DFT results

According to DFT (r2SCAN), Li2ScRuO6 in Fm-3m has an energy of formation of -1.80 eV per atom.
At the r2SCAN+D3(BJ) level, ScSb5Te9 in P3m1 shows an elastic constant C13 of 17.44 GPa, an elastic constant C33 of 35.77 GPa, an elastic constant C44 of 18.93 GPa and a Poisson's ratio (Hill average) of 0.235.
At the DFT-LDA level, stannite-type Cu2CdSiTe4 (-3% biaxial strain in the (100) plane) shows an energy relative to the unstrained cell of 10.29 meV/atom and a mean in-plane stress, positive in tension of -2.065 GPa.
At the hybrid DFT (HSE06) level, SrPd4O8 in R-3m shows an energy of formation of -0.61 eV per atom.
At the LDA (VWN) level, Pd2CuIn in Fm-3m shows a density of states within about 0.2 eV of the Fermi level of 0.412 states/eV per atom and a mean Fermi velocity of 7.964 10⁵ m/s.
At the MVS level, HfO2 in Pa-3 (on the lattice of PtO2) shows an onset of strong absorption (10 per μm) of 6.093 eV, a reflectance at 589 nm of 13.50 %, a refractive index at 589 nm of 2.162, an extinction coefficient at 589 nm of 0.000, a refractive index at 193 nm of 3.253 and an extinction coefficient at 193 nm of 0.489. Experiment gives unstrained HfO2 (phase not stated) a refractive index of 1.95 (infrared).
At the PET-MAD-S 1.6 (machine-learned potential) level, ordered Hf2In0.5Ga0.5 in Cmmm (remark: without LO-TO splitting) shows a top optical phonon of 182 cm⁻¹.
At the HSE12 level, CoPd4In3 in P2/m shows a density of states within about 0.4 eV of the Fermi level of 0.251 states/eV per atom and a largest spin moment on one atom of 2.005 μB.